Calculated properties

Compound; Symmetry; System; Functional; Result; experiment
rhombohedral NaInS2 (sodium indium sulfide); R-3m, #166; -; r2SCAN; "high-frequency dielectric constant ε_∞ 5.34; wavenumber of the softest optical phonon 124 1/cm; ω_max(Γ) with LO–TO splitting 316 1/cm; refractive index for light polarised along the slowest principal axis 2.41; ⟨Z*⟩(In) 3.24 e"; -
filled skutterudite Fe4YP12; -; -; r2SCAN; formation energy from the elements -0.54 eV per atom; -
LaCd2ZnP3; P63/mmc; -; HSE06; computed minimum vertical gap between the valence and conduction bands 1.91 eV; -
La2TiO5; Pnma; -; HSE06; formation energy from the elements -3.54 eV per atom; -
Y2Fe3Co; R-3m; double counting: fixed, bands: r2scan, kelvin: 600, wavelength: 5000; r2SCAN+DMFT at 600 K with a fixed double counting, paramagnetic, from the conductivity under 0.5 eV; plasma energy ħω_p from σ_1(ω) below 0.5 eV in dynamical mean-field theory 4.22 eV; -
cubic RbTcN2 (rubidium technetium nitride); Fd-3m, #227; -; r2SCAN; magnetic moment per atom 0.00 Bohr magnetons per atom; -
baddeleyite titanium dioxide; -; -; r2SCAN with the gap of HSE06, with independent particles; "optical constant k of the film at 633 nm 0.00; film refractive index at 633 nm 2.54"; -
tetragonal Ti4MoN2 (titanium molybdenum nitride); I4/mmm, #139; -; r2SCAN, harmonic; "r2SCAN wavenumber of the lowest Γ-point optical phonon (negative when imaginary) 125 1/cm; highest zone-centre mode frequency from r²SCAN, neglecting LO–TO splitting 576 1/cm; min. cell-doubling phonon freq. (r2SCAN, imaginary as negative) 53 1/cm; wavenumber of the largest imaginary mode at the r²SCAN level (written as negative, 0 if absent) 0 1/cm; maximum phonon energy ħω_max (r²SCAN) 595 1/cm; average phonon frequency ⟨ω⟩ calculated with r2SCAN 314 1/cm"; -
delafossite silver gallium oxide; R-3m, #166; shells: Ag 4d O 2p; PBEsol-1/2 on Ag 4d and O 2p; PBEsol-1/2 band gap with Ag 4d and O 2p corrected 1.95 eV; band gap = 2.38 eV (α, delafossite)
monoclinic ZrSn3O8 (zirconium tin oxide); P2/m, #10; temperature: 300; r2SCAN; lattice contribution to the c-axis thermal conductivity at 300 K from Boltzmann transport theory at the r2SCAN level 27.10 W/(m·K); -
Na2LuS2; P-3m1; spin-orbit: if heavy; Ziman's formula (on r2SCAN's electron-phonon coupling, with PBEsol's spin-orbit correction); phonon-limited TCR at 300 K (r2SCAN, including any SOC correction) 0.354 % per K; -
orthorhombic Al3Si2 (aluminum silicide); Pmma, #51; -; r2SCAN; formation energy from the elements 0.09 eV per atom; -
cubic Li4In3AlGe4 (lithium indium aluminum germanide); P-43m, #215; carriers: holes; a thermal average over PBEsol's bands (fitted to HSE06's, with spin-orbit coupling); valence-band conductivity effective mass based on HSE06 bands 0.310 m_0; -
tetragonal Bi3O4F2; P42/mnm, #136; element: Bi; r2SCAN, with a core hole; "average Bi 4f7/2 binding energy (core-hole method) 157.11 eV; site-to-site spread in Bi 4f7/2 binding energy (max − min) 0.41 eV"; -
tetragonal LiHoS2 (lithium holmium sulfide); P-421m, #113; -; r2SCAN+rVV10; V/N 20.7 Å³/atom; -
MoO2Cl2; Cc; -; r2SCAN; "mass per unit volume 3.01 g/cm³; E_compound − E_competing phases -37 meV per atom; cohesion energy 4.41 eV per atom"; MoO2Cl2 (phase not stated): density = 3.31 g/cm³ (290 K)